DFT results

[HSE06 on r2SCAN geometries] cubic germanium (Ge) (space group No. 227), substitutional Cr on the Ge site at the 30° Shockley partial dislocation, Burgers vector 1/6⟨112⟩, line along ⟨110⟩, glide plane (111), core structure: glide set, with its core atoms paired along the line, one defect per 16.1 Å of line (remark: the same calculation in r2SCAN missed its lab check in Si; an electronic state is unsure): defect–dislocation interaction energy at defect charge q = -1, with attraction counted as positive = 0.89 eV
[r2SCAN] cubic aluminum arsenide (AlAs) (space group No. 216), Al-site Mn at the 90° As-core Shockley partial, Burgers vector 1/6⟨112⟩, line along ⟨110⟩, glide plane (111), core structure: glide set, with the double-period reconstruction, one defect per 16.1 Å of line (remark: this method missed its lab check in Si; includes the potential of a charged line, which depends on the cell): defect–dislocation interaction energy at defect charge q = -1, with attraction counted as positive = 0.81 eV
[HSE06 on r2SCAN geometries] SiC (space group F-43m), N on C's site at the Si core of the 90° Shockley partial, Burgers vector 1/6⟨112⟩, line along ⟨110⟩, glide plane (111), core structure: glide set, with the double-period reconstruction, one defect per 12.3 Å of line (remark: the same calculation in r2SCAN missed its lab check in Si): binding energy to the dislocation (positive = attractive) at a Fermi level 0.64 eV above the VBM = 0.37 eV, binding energy to the dislocation (positive = attractive) at a Fermi level 2.23 eV above the VBM = 0.37 eV
[r2SCAN] cubic boron phosphide (BP) (space group No. 216), substitutional Ga on the P site at the P-core 30° Shockley partial, Burgers vector 1/6⟨112⟩, line along ⟨110⟩, glide plane (111), core structure: glide set, with its core atoms paired along the line, one defect per 12.8 Å of line (remark: this method missed its lab check in Si; includes the potential of a charged line, which depends on the cell): E_b to the dislocation (E_b > 0 attractive), E_F at midgap, q_core = -2, q_bulk = -1 = 1.60 eV, defect–dislocation interaction energy at defect charge q = -1, with attraction counted as positive = 1.47 eV, defect–dislocation interaction energy at defect charge q = -2, with attraction counted as positive = 1.89 eV
[dielectric-dependent r2SCAN hybrid on r2SCAN geometries] cubic aluminum antimonide (AlSb) (space group No. 216), Al-site Cd at the 30° Sb-core Shockley partial, Burgers vector 1/6⟨112⟩, line along ⟨110⟩, glide plane (111), core structure: glide set, with its core atoms paired along the line, one defect per 17.5 Å of line (remark: the same calculation in r2SCAN missed its lab check in Si; includes the potential of a charged line, which depends on the cell): defect–dislocation interaction energy at defect charge q = -1, with attraction counted as positive = 0.45 eV
[dielectric-dependent r2SCAN hybrid on r2SCAN geometries] Si (space group Fd-3m), Nb on Si's site at the 90° Shockley partial, Burgers vector 1/6⟨112⟩, line along ⟨110⟩, glide plane (111), core structure: glide set, with the double-period reconstruction, one defect per 15.4 Å of line (remark: the same calculation in r2SCAN missed its lab check): defect–dislocation interaction energy at defect charge q = 0, with attraction counted as positive = 1.40 eV
[r2SCAN on PBEsol geometries] Ag (space group Fm-3m), Ar on Ag's site at the 1/2⟨110⟩ edge dislocation, Burgers vector 1/2⟨110⟩, line along ⟨112⟩, glide plane (111), one defect per 9.9 Å of line (remark: this method missed its lab check): defect–dislocation interaction energy, with attraction counted as positive = 0.51 eV
[HSE06 on r2SCAN geometries] cubic zinc selenide (ZnSe) (space group No. 216), Zn-site Cu at the 30° Se-core Shockley partial, Burgers vector 1/6⟨112⟩, line direction ⟨110⟩, glide plane (111), lowest-energy core found, one defect per 16.0 Å of line (remark: the same calculation in r2SCAN missed its lab check in Si; the core shifts or is rebuilt, so it depends on the defects' spacing; includes the potential of a charged line, which depends on the cell): binding energy to the dislocation (positive = attractive) at a Fermi level 1.03 eV above the VBM = 0.48 eV, binding energy to the dislocation (positive = attractive) at a Fermi level 2.31 eV above the VBM = -0.23 eV